Computed values

Compound & Space group & System & Theory & Remark & Result \\
\hline
PtZn$_2$Al & P6$_3$/mmc & Sn-on-Al substitution (Sn$_{\mathrm{Al}}$), substituted fraction x = 1/8 & r2SCAN+SOC & - & substitutional energy 1.39 eV \\
Zn5SSe2Te2 & Cm & (010) surface, 6.1 Å film & r2SCAN & - & ionization energy 5.75 eV \\
InGa$_5$As$_3$Sb$_3$ & Pm & Pb-on-Ga substitution (Pb$_{\mathrm{Ga}}$) (site 5 of 5), substituted fraction x = 1/10 & r2SCAN+rVV10 & - & calculated E$_{gap}$ (HOMO-LUMO) 0.000 eV \\
NbAs2 & C2/m & Cu substituting for As (8-fold site), 1 in 24 & MACE-MPA-0 (machine-learned potential) & - & substitutional energy 2.43 eV \\
Ti4Fe2As3 & - & (010) film, about 11 Å thick ({10-10} on the underlying hexagonal axes), with Hf for the outermost Ti & PBEsol & - & calculated E$_{gap}$ 0.00 eV \\
Fe$_5$O$_8$(100) & C2/m & 14.3 Å thin film & r2SCAN & - & surface energy σ 1.14 J m⁻² \\
copper zinc tin sulfide (Cu$_2$ZnSnS$_4$) & I$\bar{4}$2m & - & r2SCAN+D3(BJ) & - & calculated width of the largest electronic gap close to E$_F$ 0.386 eV; calculated E$_{gap}$ (HOMO-LUMO) 0.386 eV \\
Al$_2$SiO$_5$ & Pnnm & Cr-on-Al substitution (Cr$_{\mathrm{Al}}$) (6-fold site), substituted fraction x = 1/8 & HLE17 & - & net spin magnetization integrated over the cell 2.998 Bohr magnetons; maximum spin magnetic moment on a single atom 2.964 Bohr magnetons \\
2H-TaSe2 & P63/mmc & Sc substituting for Ta, 1 in 8 & mBEEF & doubtful: it includes the strain energy of another functional's geometry & substitutional energy -1.30 eV \\
TiV & P4/nmm & - & r2SCAN+D3(BJ) & - & near-Fermi-level density of states (DOS, window half-width ≈ 0.2 eV) 1.478 states/eV per atom; Fermi-surface average of v$_F$ 3.002 10⁵ m/s \\
Sc2Zr2O7 & C2/m & - & HLE17 & doubtful & electron band mass 2.51 m₀ \\
B$_4$P$_3$Sb & I$\bar{4}$2m & - & HLE16 & - & electron band mass 0.35 m₀ \\
RbAuS$_2$ & P4/mbm & - & mTASK & - & electron band mass 0.81 m₀ \\
PtAu$_3$In$_2$ & C2/m & - & PBEsol & - & cell volume per atom 18.7 Å3/atom \\
Ta3W2Mo & Pm & neutral Mo vacancy, 36-atom cell, from the pure elements & HSE06 & doubtful: it includes the strain energy of another functional's geometry & formation energy 4.43 eV \\
MgZnSSe(11$\bar{2}$0) & R3m & 6.0 Å thin film & PBEsol & - & calculated E$_{gap}$ 2.50 eV \\
Nb3WMn8 & P3m1 & - & LDA & - & near-Fermi-level density of states (DOS, window half-width ≈ 0.4 eV) 1.433 states/eV per atom \\
MgHg$_2$Zn$_2$Te$_5$(100) & I$\bar{4}$m2 & 4.5 Å thin film & PET-OMat-S (machine-learned potential) & - & surface energy σ 0.14 J m⁻² \\
CoNi2Se4 & C2/m & (001) surface, 15.9 Å film & HSE06 & - & work function Φ 5.26 eV \\
disilicon carbide (Si$_2$C) & P2/m & (110) face, 7.7 Å thin film & r2SCAN & - & average distance from each atom to its closest neighbor 1.869 angstrom; film thickness (nucleus to nucleus) 6.276 angstrom; shortest interatomic distance 1.391 angstrom \\
Sr$_2$Pb$_4$Te$_3$Se$_3$ & C2/m & - & MACE-MPA-0 (machine-learned potential) & - & polycrystalline shear wave velocity 1.765 km/s; Θ$_D$ (elastic) 181.1 K \\
Ag$_2$HgGeSSe$_3$(010) & Cm & 16.6 Å thin film & HISS & - & calculated E$_{gap}$ 1.75 eV \\
Hf$_2$Ni$_2$Ga & - & slab model of the (101) surface, ca. 12 Å thick, in the ordered crystal's own setting & HSE06 & - & calculated E$_{gap}$ 0.00 eV \\
SrCoSi(100) & P4/nmm & 5.8 Å thin film & r2SCAN+rVV10 & - & work function Φ 2.71 eV \\